First-principles data

Rb6SnBr8 (R-3)
functional: r2SCAN+rVV10
E above hull: 27 meV/atom
cohesive energy: 3.10 eV per atom
density ρ: 3.71 g/cm^3
E_form (SOC): -1.741 eV per atom

AgPdSbO4 (Imma)
functional: r²SCAN
elastic stiffness C44: 59.1 GPa
elastic stiffness C55: 6.9 GPa
elastic stiffness C66: 11.5 GPa

LaY3P4 (Cmmm)
functional: r²SCAN
enthalpy of formation: -1.84 eV per atom

BaAu3As3 (Pm-3n)
functional: r2SCAN+rVV10
avg. Bader vol. (Ba): 30.4 Å³
avg. Bader vol. (Au): 26.5 Å³
avg. Bader vol. (As): 22.5 Å³